{"compound": "HgZn3S2Se2", "space_group": "R3m", "system": "+2% biaxial strain in the (0001) plane, other dimensions held", "method": "DFT-HSE06", "mean nearest-neighbor separation [Å]": 2.437, "min. S–1NN distance [Å]": 2.360, "first-shell S bond distance (max.) [Å]": 2.457}
{"compound": "Pt5CuAl4", "space_group": "P4/mmm", "system": "on the lattice of Ni5CuAl4", "method": "DFT-HSE06", "calculated E_gap [eV]": 0.00}
{"compound": "CH4P2Te", "space_group": "P21212", "system": "at 0.5 GPa", "method": "HSE06+D3", "calculated Eg^dir [eV]": 1.516}
{"compound": "Ag3O4P", "space_group": "P-43m, no. 215", "method": "DFT-r2SCAN", "calculated E_gap [eV]": 0.17}
{"compound": "rhombohedral S", "space_group": "R-3, no. 148", "method": "HSE06+D3", "calculated Eg^dir [eV]": 3.514}
{"compound": "LiCuS", "space_group": "Pnma", "method": "DFT-PBEsol", "electron effective mass m* [m0]": 0.28}
{"compound": "In3Rh2Ru", "space_group": "I4/mmm, no. 139", "system": "I4/mmm order with 67% unlike pairs", "method": "DFT-r2SCAN", "remark": "doubtful: the average over energy may be far from the value at the Fermi level itself, and can even change the other way", "density of states within about 0.4 eV of the Fermi energy [states/eV per atom]": 0.301}
{"compound": "In2NiPd", "space_group": "Pmm2, no. 25", "method": "r²SCAN+rVV10", "atomic volume [Å3/atom]": 16.1}
{"compound": "ordered Hg0.6Zn0.4S", "space_group": "R3m, no. 160", "system": "-1% biaxial strain in the (11-20) plane", "method": "DFT-PBEsol", "atomic volume [Å3/atom]": 22.7}
{"compound": "Mg2PbTe4Zn", "space_group": "Pm, no. 6", "system": "+1% uniaxial strain along [100]", "method": "DFT-PBEsol", "atomic volume [Å3/atom]": 33.0}
{"compound": "Cu5Ru", "space_group": "P4/mmm, no. 123", "method": "DFT-PBEsol", "atomic volume [Å3/atom]": 11.7}
{"compound": "NbMnGaC", "space_group": "P-6m2", "method": "DFT-PBEsol", "D_calc [g cm⁻³]": 7.667, "mean nearest-neighbor separation [Å]": 2.187, "lattice constant a [Å]": 3.022, "lattice parameter c [Å]": 12.58, "average Nb-site bond length (3 nearest neighbors) [Å]": 2.189}
{"compound": "InGaP2", "space_group": "P3m1", "method": "revPBE0", "atomic volume [Å3/atom]": 23.2}
{"compound": "Ba4NiSbO8", "space_group": "Cmmm", "method": "SevenNet-0 (machine-learned potential)", "arithmetic mean of the Voigt and Reuss shear moduli [GPa]": 26.54, "VRH-averaged elastic modulus E [GPa]": 70.73, "VRH Poisson's ratio": 0.333, "isotropic aggregate VP [km/s]": 4.143, "vt (polycrystal) [km/s]": 2.075, "Debye temperature from elastic constants [K]": 272.2}
{"compound": "ordered Cs0.5Rb0.5Br0.5I0.5", "space_group": "P4/mmm, no. 123", "system": "-2% uniaxial strain along [100]", "method": "PET-OMAD-S (machine-learned potential)", "atomic volume [Å3/atom]": 48.3}
{"compound": "Ag2Se3Si", "space_group": "Cc, no. 9", "method": "TASK", "electron effective mass m* [m0]": 0.26}
{"compound": "GaBPAs", "space_group": "R3m", "system": "+2.4% biaxial strain in the (0001) plane", "method": "PET-MAD-S 1.6 (machine-learned potential)", "remark": "without LO-TO splitting", "highest Γ-point phonon frequency [1/cm]": 693}
{"compound": "Co10NbW", "space_group": "P312, no. 149", "system": "at 3 GPa", "method": "DFT-r2SCAN", "ΔV/V0 [%]": -1.297}
{"compound": "AuO2Pt", "space_group": "P2/m, no. 10", "system": "-3% uniaxial strain along [001], other dimensions held", "method": "DFT-r2SCAN", "density of states within about 0.2 eV of the Fermi energy [states/eV per atom]": 0.321, "energy relative to the unstrained structure [meV/atom]": 8.220, "σ_uniaxial (tensile > 0) [GPa]": -5.946}
{"compound": "TiMn2Fe5", "space_group": "I4/mmm", "system": "at 5 GPa", "method": "DFT-PBEsol", "remark": "doubtful", "ΔV/V0 [%]": -2.508}
{"compound": "Ni4Zr3", "space_group": "I4/mmm, no. 139", "method": "DFT-PBEsol", "remark": "without LO-TO splitting", "highest Γ-point phonon frequency [1/cm]": 215}
{"compound": "Mo3SSe5", "space_group": "Cm", "system": "+1.5% biaxial strain in the (001) plane, other dimensions held", "method": "r²SCAN+D3(BJ)", "mean nearest-neighbor separation [Å]": 2.486, "min. Mo–1NN distance [Å]": 2.396, "first-shell Mo bond distance (max.) [Å]": 2.541}
{"compound": "C4H4Br2", "space_group": "P-1, no. 2", "system": "on the lattice of C4H4I2", "method": "HSE06+D3", "mean nearest-neighbor separation [Å]": 1.242, "first-shell ⟨d⟩ at the Br site [Å]": 1.876}
{"compound": "Ir3NiSi2", "space_group": "Fmmm, no. 69", "method": "DFT-HSE06", "remark": "doubtful: it includes the strain energy of another functional's geometry", "energy relative to the ordered P-4m2 structure [meV/atom]": 12.50}